DFT results

Cs$_2$Hg$_3$I$_8$·H$_2$O (space group Cm, no. 8); r2SCAN shifted to the HSE06 gap+SOC; theoretical E$_{onset}$ − E$_g$: 0.10 eV; threshold energy for direct absorption of 10 per micrometer: 2.98 eV; α$_{dir}$(589 nm): 0.00 per μm; η$_{max}$ of an ideal 0.5 μm thick solar cell (direct transitions only): 14.8 %
BiK$_2$O$_6$U (space group P4/m, no. 83); DFT-HSE06; theoretical E$_{gap}$: 1.92 eV
Hf2FeCo (space group P4/mmm); DFT-r2SCAN; CIELAB lightness L*: 75; a* coordinate in CIELAB color space: -2; CIELAB b*: 2; colour coordinate C* (CIELAB): 2
As$_3$Ca$_3$Ni$_2$ (space group Cmcm, no. 63); DFT-r2SCAN; interband ε$_2$ averaged over 800–2500 nm: 13
Cl$_6$MnNaTl$_3$ (space group R$\bar{3}$c, no. 167); DFT-HSE06; theoretical E$_{gap}$: 4.51 eV
La$_3$P$_4$Pd$_7$ (space group C2/m, no. 12); DFT-r2SCAN; d$_{NN}$(Pd–P): 2.41 Å; d$_{NN}$(La–Pd): 2.79 Å; d$_{NN}$(La–P): 3.05 Å
Zr2W3Si4 (space group P21/c); DFT-r2SCAN; B$_0$: 212 GPa
A-site-ordered perovskite Cu$_3$Mn$_4$O$_{12}$Y; r2SCAN+U; d$_{NN}$(Mn–O): 1.92 Å; d$_{NN}$(Cu–O): 1.96 Å; d$_{NN}$(Y–O): 2.52 Å
InRh$_2$Y (space group Fm$\bar{3}$m, no. 225); DFT-r2SCAN; real permittivity ε′ at 633 nm: 2.3; imaginary permittivity ε″ at 633 nm: 11
C18H18Cu3N18Na2O6 (space group P-1); r2SCAN+rVV10; elastic tensor component C$_{45}$: 5.7 GPa; elastic tensor component C$_{46}$: 1.8 GPa; elastic tensor component C$_{56}$: 2.7 GPa
CoIr5 (space group C2/m); DFT-r2SCAN; electronic density of states at the Fermi level N(E$_F$): 0.89 per eV per atom
Mg$_9$Sc$_2$Y (space group R$\bar{3}$m, no. 166); DFT-r2SCAN; atomic volume: 24.1 Å³/atom